{"formula": "YAsTe", "sg": "Pnma", "xc": "r2SCAN+rVV10", "mean net atomic charge of Y from Bader analysis [e]": 1.79, "mean net atomic charge of As from Bader analysis [e]": -0.66, "mean net atomic charge of Te from Bader analysis [e]": -1.12}